When the (Ta_Zr + Mg_Zr) complex in monoclinic ZrO2 (charge -2, spin 1/2, about C1 symmetry, nucleus: Zr with 7 O at 2.07 to 2.26 Å, 3.47 Å from the atom with the most spin) is calculated with DD-PBE0 on HSE06 geometries (remark: hardly checked against measurements for such a metal; the isotropic part is numerically unsure by about 3 MHz; the isotropic part lacks core polarization), the a_iso(⁹¹Zr) is -5.48 MHz.